Computed values

With r2SCAN, we obtain for Cu2ZrTe2S in C2/m a volume per atom of 24 A^3/atom.
With r²SCAN+rVV10, we obtain for CoPt$_2$Se$_6$ in C2/m, no. 12 (remark: elastically unstable) an elastic tensor component C$_{46}$ of 6.4 GPa.